First-principles data

Compound & System & Functional & Remark & Result \\
\hline
a-InGaZnO$_{4}$ (cooling rate 3 K/ps) & O atom (bonded to 3 In and 1 Zn; 3.31 Å from the defect) at interstitial H (charge +1; as a hydroxyl; nearest metals Ga at 2.3 Å, Ga at 2.4 Å, In at 2.6 Å, Ga at 3.0 Å and Ga at 3.0 Å) & DFT (r2SCAN) & not checked against measurements; a learned potential made the glass; without the cell's charged background, about 0.2 eV higher per unit of positive charge; with the core hole its sign may differ & initial-state ΔBE(O 1s) vs. the O mean in the defect-free film 0.28 eV; O 1s binding energy shift in the initial-state approximation, relative to the same atom without the defect 0.12 eV \\
Cu substituting for one Si atom at a depth of 0.4 Å in Sc-terminated ScSi(010) & axes c < a < b & rev-vdW-DF2 & this method missed its lab check on pure metals; reference state: run without spin, though it may be magnetic & energy change on moving the impurity to this site from an equivalent site 5.4 Å below the surface -0.22 eV \\